## Pd₆Sn₂Si, (101̄0)-oriented film, ~12 Å thick, indexed on the ordered crystal's axes
PBEsol results
WF: 4.7 eV

## MgLaNiAl, (110) film, about 8 Å thick (on the ordered crystal's own axes)
HSE06 results
WF: 4.0 eV

## orthorhombic VCr₂ (space group Cmcm, orthorhombic), (010) facet, 18.2 Å slab
r2SCAN results
WF: 4.9 eV

## rhombohedral Y₅CN₄ (space group R3̄m, rhombohedral), (112̄0) facet, 3.4 Å slab
r2SCAN results
WF: 2.5 eV

## tetragonal BaRhGe₃ (space group I4mm, tetragonal), (100) facet, 4.5 Å slab
r2SCAN+D3(BJ)-ATM results
WF: 3.5 eV

## Nb₂WMo₂S₁₀, Re_Mo defect (site 2 of 2) in a sheet, sublattice concentration 1/4
PBEsol results
WF: 5.9 eV

## B19 TiPt (space group Pmma), (110) surface, 7.1 Å film
HSE06 results
WF: 4.2 eV

## Fe10Si, (100) film, about 10 Å thick, with Co for the outermost Fe
r2SCAN results
WF: 4.2 eV